Simulation summary

compound	space group	system	theory	remark	result
MnFe2Pt2Ni5	P4mm	-3.6% uniaxial strain along [001]	PBEsol	-	mean transverse strain ε_trans 1.646 %
CsPo	Pbam, no. 55	+3% equibiaxial strain in (001), other strain components zero	HSE06	-	mean nearest-neighbour (NN) spacing 3.475 angstrom; shortest center-to-vertex distance in the Po coordination polyhedron 2.983 angstrom; longest Po bond length in the first coordination shell 2.983 angstrom
indium gallium aluminum arsenide (In3Ga4AlAs8)	Pm, no. 6	-	r2SCAN	-	calculated energy gap 0.30 eV
Zr8Ru3Pd	P4/mmm	-	PBEsol	-	average volume per atom 18.7 A^3/atom
Mg4PdCu2 intermetallic	R-3m, no. 166	-	HISS	-	calculated energy gap 0.00 eV
lanthanum ruthenium manganese silicide (LaRuMnSi2)	I-4m2, no. 119	-	PET-OMat-S (machine-learned potential)	-	lowest zone-center optical phonon frequency (negative if imaginary) 135.2 cm^-1
Hf3ZrRu4 intermetallic	C2/m, no. 12	-	BLYP	doubtful: it includes the strain energy of another functional's geometry	E_form -0.78 eV per atom
chromium diarsenide	Pnn2, no. 34	-	PBEsol	-	E_form -0.14 eV per atom